{"compound": "Nb5Mo", "space_group": "P4/mmm", "system": "(110) surface, 4.6 Å film", "method": "hybrid DFT (HSE06)", "remark": "doubtful: it includes the strain energy of another functional's geometry", "surface energy per unit area [J/m²]": 2.47}